Simulation summary

With r2SCAN, we obtain for TiAuZnAl (Pmmm) a formation energy per atom of -0.4 eV per atom.
Calculations on V3GaAl (C2/m, no. 12) with r2SCAN yield a formation energy per atom of -0.3 eV per atom.